Simulation summary

r2SCAN meta-GGA gives amorphous-phase Ni$_{50}$Zr$_{50}$ (ISPIN = 1) (remark: a learned potential made the glass) a mean Ni Bader charge of -1.28 e and a mean Zr Bader charge of 1.28 e.
r2SCAN+rVV10 predicts that Ni-doped Pbcn HfO$_{2}$ (6.25 cat.% Ni) with compensating O vacancies on 3.12% of O sites (relaxed lattice parameters and positions (zero stress), one Hf$_{30}$Ni$_{2}$O$_{62}$ SQS, no configurational averaging) has a mean net Bader charge of Ni of 1.30 e, a mean net Bader charge of Hf of 2.73 e and a mean net Bader charge of O of -1.36 e.
r2SCAN+rVV10 predicts that Ni-substituted Pbca Hf$_{0.5}$Zr$_{0.5}$O$_{2}$ (antipolar orthorhombic), Ni/(all cations) = 9.38%, compensating O vacancy site fraction = 4.69% (relaxed lattice parameters and positions (zero stress), one Zr$_{15}$Hf$_{14}$Ni$_{3}$O$_{61}$ SQS, no configurational averaging) (remark: an electronic state is unsure) has a mean net Bader charge of Ni of 1.30 e, a mean net Bader charge of Hf of 2.71 e, a mean net Bader charge of Zr of 2.68 e and a mean net Bader charge of O of -1.35 e.